| crystal | symmetry | system | functional | remark | calculated VBM–CBM gap [eV] | experiment |
|---|---|---|---|---|---|---|
| trigonal YCuSe2(11-20) surface | No. 156 | slab thickness = 4.0 Å | HSE06 hybrid DFT | - | 2.87 | - |
| rhombohedral HfSeHBr | No. 160 | nanosheet, number of layers: 3 | rVV10 | doubtful: the gap is so narrow that the bands may be crossed or inverted | 0.03 | - |
| orthorhombic La2GaAl4Si | No. 38 | - | HSE06 hybrid DFT | - | 0.00 | - |
| TaNb2Co9 | - | (0001) film, about 12 Å thick (on the ordered crystal's own axes), with Al for the outermost Co | GGA-PBEsol | - | 0.00 | - |
| trigonal ordered Cd0.5Zn0.5S | No. 156 | - | GW (G0W0@r²SCAN) | - | 2.69 | - |
| AgInSn2 | P4/mmm | (110) surface, 9.3 Å film | HSE06 hybrid DFT | - | 0.00 | - |
| tetragonal PdCu3(100) surface | No. 139 | slab thickness = 3.7 Å | BLYP | - | 0.00 | bulk PdCu3 (Fm-3m): band gap = 0 eV (a metal, no gap) |
| Cd4HgSSe4 | Imm2 | (100) surface, 6.4 Å film | HSE06 hybrid DFT | - | 2.00 | - |
| orthorhombic SrYAgSTe2(010) surface | No. 63 | slab thickness = 14.3 Å | HISS | - | 1.94 | - |
| trigonal Pb2CdTe3 | No. 164 | - | HSE06 hybrid DFT | - | 0.51 | - |
| TaNiP | Pnma | (100) surface, 9.1 Å film | r2SCAN meta-GGA | - | 0.00 | - |
| MgPb3S3Se | Cm | (010) surface, 8.2 Å film | HISS | - | 2.37 | - |
| monoclinic Cs7RbAs2I2 | No. 6 | - | HSE06 hybrid DFT | - | 0.29 | - |
| tetragonal Cs2Ca2PSb | No. 99 | - | HSE06 hybrid DFT | - | 2.24 | - |
| monoclinic ordered AlP0.4As0.6(100) surface | No. 5 | slab thickness = 13.3 Å | GGA-PBEsol | - | 0.46 | - |
| tetragonal Mg2Zr2Ti(110) surface | No. 139 | slab thickness = 6.4 Å | HSE06 hybrid DFT | - | 0.00 | - |